{"formula": "Li2BeH4", "sg": "Pnma", "xc": "r2SCAN meta-GGA", "density [g/cc]": 0.77, "ΔE vs. competing phases [meV/atom]": -29}